Computed values

r2SCAN+rVV10 run on ZrPdF8 (space group Pc, monoclinic) finished: volume = 12.0 Å³ per atom
r2SCAN+rVV10 run on Na3LuBr6 (space group C2/m), no spin finished: volume = 28.9 Å³ per atom